DFT results

Task: estimate the r²SCAN+rVV10 for the defects, against the other code's G0W0 band edges result for C6O3N6 (No. 176).
Answer: n-type Fermi-level limit below the G₀W₀ conduction band edge 2.58 eV